Computed values

monoclinic hafnium oxide, H-F pair (H(i)–F(O)), 3-fold Hf-coordinated O site, mean distance 2.08 Å, total magnetic moment 1 μB for q = +1 and 0 μB for q = 0, metastable configuration for q = 0 | hybrid DFT (HSE06) (remark: one charge is never the lowest (negative U); a lower electronic state was found; such values missed their lab check) | relaxation energy in charge state +1, from the equilibrium geometry of charge state 0 0.78 eV | mean number of phonons emitted (Huang–Rhys factor) on relaxing in charge state +1 from the charge 0 geometry 21 | effective harmonic phonon energy of the q = +1 potential energy curve in the +1/0 configuration coordinate diagram 28 meV | relaxation energy in charge state 0, from the equilibrium geometry of charge state +1 0.55 eV | mean number of phonons emitted (Huang–Rhys factor) on relaxing in charge state 0 from the charge +1 geometry 13 | effective harmonic phonon energy of the q = 0 potential energy curve in the +1/0 configuration coordinate diagram 27 meV
Y/F co-doped SrTiO3 perovskite (1 Y replacing Ti and 1 F replacing O per 4 f.u.), stress-free P1 cell, most stable ordering found, pseudocubic frame with a ≤ b ≤ c | DFT (LDA) (remark: the same calculation in r2SCAN+rVV10 missed its lab check; the cell is polar, so this may be a frozen ferroelectric's response; omits the quantum motion that keeps real SrTiO3 non-polar) | frequency of the soft mode polarized along a 65 cm⁻¹ | b-axis soft-mode frequency 240 cm⁻¹ | soft-mode frequency along the c axis 263 cm⁻¹ | soft-mode fraction of the ionic dielectric constant along a 0.24 | Δε_soft/ε_ion along b 0.11 | soft-mode fraction of the ionic dielectric constant along c 0.18
electron ionization of gaseous GeCl with loss of a neutral chlorine atom to leave Ge⁺ + 2e⁻ | CCSD(T)//ωB97X-D3(BJ) (remark: not checked against measurements) | thermodynamic threshold energy at 0 K 11.77 eV
amorphous InGaZnO4 with 6.9 OH per nm², surface O atom (bonded to H and Ga, and to Hf of the adsorbate; 0.9 Å below the adsorbate-free surface's top heavy atom) beside intact adsorbed Hf(NMe2)4, coverage 0.86 per nm² | r2SCAN+rVV10 (remark: one small patch, and a learned potential made the glass; the surface is metastable, as it has a lower form) | O-H bond distance 0.96 Å | O-Ga bond distance 2.00 Å | bond length between surface O and adsorbate Hf 2.16 Å
post-reaction complex for the gas-phase ligand metathesis MoO2Cl2 + Zn(C2H5)2 → MoO2(C2H5)Cl + Zn(C2H5)Cl, total electron spin 0 | PBE0-D3(BJ)//ωB97X-D3(BJ) (remark: not checked against measurements) | H − H(separated reactants) at 298 K -99.9 kJ mol⁻¹
gaseous GeBrI, name: bromoiodogermylene | binary-encounter-Bethe (BEB) theory on Hartree-Fock orbitals with an ωB97M-V threshold (remark: not checked against measurements) | peak total electron-impact ionisation cross-section 13.0 Å² | electron energy at the ionization cross section maximum 55 eV
gas-phase dissociative attachment (e + PH2(CF3) → CF3⁻ + PH2) | ωB97M-V//ωB97X-D3(BJ) (remark: not checked against measurements) | thermodynamic threshold energy at 0 K 1.33 eV
dissociation of adsorbed CH3CH2CC into adsorbed CH3CHCC and H on the Co/Si-terminated CoSi2(110) surface | harmonic transition-state theory on optB88-vdW//rev-vdW-DF2 (remark: the same calculation in rev-vdW-DF2 missed its lab check on barriers) | decadic logarithm of the forward rate coefficient in s⁻¹ at 200 °C 3.9 | decadic logarithm of the forward rate coefficient in s⁻¹ at 300 °C 5.4 | decadic logarithm of the forward rate coefficient in s⁻¹ at 400 °C 6.4 | log10 of the reverse rate coefficient in s⁻¹ per surface site at 300 °C, for unit coverages of the reacting species 7.7
bare (111)-oriented rhodium surface, intact adsorbed N2H4, surface coverage 1.01 nm⁻² | r2SCAN on r2SCAN+rVV10 geometries | electron work function (EWF) with adsorbate 3.61 eV
ligand redistribution SiBr4(g) + SiH3N(CH3)2(g) → SiBr3N(CH3)2(g) + SiH3Br(g) | ωB97M-V//ωB97X-D3(BJ) | Eckart tunneling correction factor for the highest transition state at 100 °C 1 | Eckart tunneling correction factor for the highest transition state at 200 °C 1 | Eckart tunneling correction factor for the highest transition state at 300 °C 1 | Eckart tunneling correction factor for the highest transition state at 400 °C 1
Σ85 (11 7 0)[001] symmetric tilt grain boundary in bcc Mo | RPBE (remark: not checked against measurements) | work of separation 3.91 J m⁻²
Au adatom on a free-standing 1T-HfS2 monolayer containing a single top-layer S vacancy, at the energy maximum along the penetration reaction coordinate | r2SCAN+rVV10 | out-of-plane position relative to the sheet center plane -2.44 Å | net Bader charge of Au 0.09 e | minimum Au–S distance 2.30 Å | minimum Au–Hf distance 2.72 Å | distortion energy of the sheet 1.19 eV
the gas-phase dissociation Zn(CH2tBu)Cl⁺ → Zn(CH2tBu)⁺ + Cl | ωB97M-V//ωB97X-D3(BJ) (remark: not checked against measurements) | energy change on dissociation at 0 K 2.17 eV
W(110) (bare) against a-Si3N4 terminated by NH2 at 4.3 per nm² and NH at 4.3 per nm², initial uptake of (tert-butylimido)tris(dimethylamido)tantalum after the inhibitor (dimethylamino)trimethylsilane (100 Pa; a full layer wherever it stays), precursor gas at 10 Pa | transition-state theory on optB88-vdW//r2SCAN+rVV10 (no better than guessing on published processes) (remark: r2SCAN+rVV10 missed its lab check on sticking probabilities; first steps on ideal surfaces, not a film's selectivity; one patch of a glass that a learned potential made; the slab has a lower form; this approach missed its lab check on selectivity; uptake on W(110) is rough) | log10(R_W(110)/R_Si3N4) for uptake at 150 °C -16.4 | log10(R_W(110)/R_Si3N4) for uptake at 250 °C -14.5 | log10(R_W(110)/R_Si3N4) for uptake at 350 °C -12.6
interstitial hydrogen near the interface between amorphous Al2O3 and the underlying amorphous In3GaZn2O8, distance to interface 1 = 2.1 Å, in a-In3GaZn2O8, CN(O) = 1 at q = +1, CN(In) = 1 and CN(Zn) = 1 at q = -1 | DFT (r2SCAN) (remark: one site in one model; shallow levels aren't counted; includes a wider rearrangement of the stack) | only stable charge state within the gap of amorphous In3GaZn2O8 1 e
the gas-phase dissociative electron attachment e⁻ + SbOCl2 → SbCl2 + O⁻ | CCSD(T)//ωB97X-D3(BJ) (remark: not checked against measurements) | thermodynamic threshold energy at 0 K 1.56 eV
SiF3I* → SiF3* + I* step on the Si-terminated RhSi(011) slab (MnP prototype, axes b < a < c) | r2SCAN+rVV10//rev-vdW-DF2 (remark: not checked against measurements) | ΔE_rxn (species adsorbed separately) -1.46 eV
amorphous SiO2 with 4.1 OH per 100 Å² of surface, reaction O-H* + SiH3(NiPr2) → O-SiH3* + HNiPr2 (SiH3(NiPr2) = (diisopropylamino)silane), supercell area of 1.45 nm² | HSE06-D3(BJ)//r2SCAN+rVV10 (remark: not checked against measurements; one patch of a glass that a learned potential made; the reference surface relaxed to a lower form; the slab has a lower form) | reaction energy before product desorption, relative to the separated reactants -1.21 eV | reaction energy to the fully separated products, referenced to the separated reactants -0.69 eV | byproduct desorption energy, E_des 0.51 eV
polar o-phase (Pca21) Hf0.5Zr0.5O2 (111) layer between two grounded Ag (111) contacts, 6 cation planes thick, ordered alloy, fcc Ag strained to fit the film, abrupt single-domain model, polarization counted from cubic fluorite, at the interface that the polarization points away from | r2SCAN+rVV10 (remark: not checked against measurements; the electrode is strained by up to 6.6%; an electrode reconstructed) | interplanar distance from the film's interfacial cation layer to the nearest electrode plane 3.49 Å | corrugation of the electrode plane nearest the film 1.56 Å | Q_Bader/A of the electrode's nearer half 0.90 e/nm² | average Bader charge of the film's outermost O atoms -1.29 e | maximum vertical offset Δz of the film's O from its outermost cations (positive toward the electrode) 1.16 Å
wurtzite Al0.67Sc0.33N(0001) thin-film capacitor with its top and bottom Pt(111) electrodes shorted together, 8 cation planes thick, ordered alloy with zigzag chains of the rarer cation, fcc Pt strained to fit the film, abrupt single-domain model, with 1/3 N added for each outermost cation at its top interface | TASK on r2SCAN+rVV10 geometries (remark: not checked against measurements; such voltages were far off in lab checks, mostly with the wrong sign) | internal bias voltage at zero displacement field (top minus bottom electron barrier height) 0.25 V
AlN(10-10) with coadsorbed NH2 and H, one on each first-layer Al and N atom, respectively, C atom (in C2H6Al; bonded to 3 H and Al; one of 2 alike) of the adsorbed product of the step N-H* + AlMe3 → N-AlMe2* + CH4, surface coverage 1.08 nm⁻² | r2SCAN ΔSCF on r2SCAN+rVV10 geometries (remark: its lab check passed, but had no case like this; the product may have lower forms) | C 1s core ionization energy (relative to the vacuum level of the surface with no adsorbate, calibrated using one experimental peak) 287.75 eV
monoclinic Hf0.5Zr0.5O2, space group P21/c, with Si substituted on 6.25% of the cation sublattice, zero pressure, one Hf15Zr15Si2O64 SQS | r2SCAN+rVV10 (remark: not checked against measurements) | energy referenced to the polar Pca21 structure -35.8 meV per formula unit
an isolated pair of neutral Mo and Ru atoms, lowest electronic state found, head-on collision, by centre-of-mass energy | scalar-relativistic ωB97M-V (remark: not checked against measurements) | minimum interatomic separation R_min in a collision at 1 eV 1.652 Å | minimum interatomic separation R_min in a collision at 3 eV 1.598 Å | minimum interatomic separation R_min in a collision at 10 eV 1.483 Å | minimum interatomic separation R_min in a collision at 30 eV 1.326 Å | minimum interatomic separation R_min in a collision at 100 eV 1.111 Å | minimum interatomic separation R_min in a collision at 300 eV 0.903 Å
the gas-phase oxygen transfer Ru(PhEt) + N2O → RuO(PhEt) + N2, PhEt: ethylbenzene | r2SCAN-D4//ωB97X-D3(BJ) (ωB97X-V for some structures) (remark: the same calculation in ωB97M-V missed its lab check on transition metals' reaction enthalpies) | ΔrH(298 K) -334.9 kJ mol⁻¹
rutile TiO2 supercell (8 formula units) with 2 In and 1 Mo substituting for Ti atoms, most stable configuration found, fully relaxed cell, orthorhombic Imm2, parent rutile axes with a ≤ b | DFT-PBEsol (remark: the same calculation in r2SCAN+rVV10 missed its lab check; the cell is polar, so this may be a frozen ferroelectric's response; undoped rutile TiO2 comes out much too soft) | frequency of the soft mode polarized along a 73 cm⁻¹ | b-axis soft-mode frequency 73 cm⁻¹ | soft-mode frequency along the c axis 68 cm⁻¹ | soft-mode fraction of the ionic dielectric constant along a 0.51 | Δε_soft/ε_ion along b 0.51 | soft-mode fraction of the ionic dielectric constant along c 0.34
gaseous Co(CO)(NO)(CNMe), name: carbonyl(methyl isocyanide)(nitrosyl)cobalt | ωB97M-V//ωB97X-D3(BJ) (remark: spin-contaminated) | vertical ionisation energy (VIE) 6.81 eV
gaseous Si2Cl6, 10 Pa in 100 Pa N2 | unimolecular rate theory on ωB97M(2)//PBE0-D3(BJ) (remark: the same calculation in ωB97M-V missed its lab check on main-group rates) | log10(total rate constant/s⁻¹) for single-step unimolecular thermal decomposition at 100 °C -14.2 | log10(total rate constant/s⁻¹) for single-step unimolecular thermal decomposition at 200 °C -8.3 | log10(total rate constant/s⁻¹) for single-step unimolecular thermal decomposition at 300 °C -4.4 | log10(total rate constant/s⁻¹) for single-step unimolecular thermal decomposition at 400 °C -1.7 | temperature at which the total single-step unimolecular decomposition rate constant reaches 0.01 s⁻¹ 390 °C
model structure 2 for the SiO2-on-Si(110) system, O atom (bonded to 1 H at 0.96 Å and 1 Si at 1.60 Å with an angle of 127°; 3.5 Å into the amorphous SiO2 from the interface) in a stack | PBEsol ΔSCF on HSE06 geometries (remark: atoms' shifts narrowly missed their lab check; one small model of the interface) | EB − ⟨EB⟩ for O 1s (average taken inside the amorphous SiO2) 0.11 eV | initial-state shift ΔEB of the O 1s level relative to its mean in the interior of the amorphous SiO2 -0.17 eV | final-state (relaxation) component of the O 1s chemical shift referenced to the mean peak position inside the amorphous SiO2 0.28 eV
molybdenite (molybdenum disulfide) (#194), H-F pair (H(i)–F(S)), 2H polytype, at the measured lattice, charge 0, Cs symmetry, local vibrational mode: the highest of 3, mainly a stretch of Mo-H | DFT (r2SCAN) | v = 0 → 1 transition wavenumber in this mode's one-dimensional anharmonic potential 2027 cm⁻¹ | ν_anh(0→2) 3971 cm⁻¹ | anharmonic fundamental frequency with H replaced by D 1457 cm⁻¹ | anharmonic isotopic frequency ratio ν_H/νD 1.391 | relative anharmonic shift from the harmonic wavenumber -3.6 %
formation of the PH3⁺/LaCl3⁻ ion pair in electron collisions with free LaCl3(PH3) molecules | ωB97M-V//ωB97X-D3(BJ) (remark: not checked against measurements) | thermodynamic threshold energy at 0 K 9.12 eV
neutral Sc atom interacting with a neutral Cr atom in vacuum, lowest-energy state found, with respect to the isolated atoms | scalar-relativistic CCSD(T) (remark: not checked against measurements) | interaction energy ΔE_int at 1.2 Å 23.03 eV | interaction energy ΔE_int at 1.3 Å 13.64 eV | interaction energy ΔE_int at 1.4 Å 7.730 eV | interaction energy ΔE_int at 1.8 Å 0.522 eV | interaction energy ΔE_int at 2 Å 0.151 eV
an isolated pair of neutral Cr and Ir atoms, lowest electronic state found | scalar-relativistic r2SCAN | highest occupied one-electron energy level at an internuclear separation of 1.3 Å -3.61 eV | highest occupied one-electron energy level at an internuclear separation of 1.4 Å -3.73 eV | highest occupied one-electron energy level at an internuclear separation of 1.5 Å -3.85 eV | highest occupied one-electron energy level at an internuclear separation of 1.6 Å -3.97 eV | highest occupied one-electron energy level at an internuclear separation of 1.8 Å -4.13 eV | highest occupied one-electron energy level at an internuclear separation of 2 Å -4.18 eV